{"formula": "BaAsF", "sg": "Cmcm", "case": "+1% biaxial strain in the (001) plane", "xc": "hybrid DFT (HSE06)", "theoretical band gap [eV]": 0.00}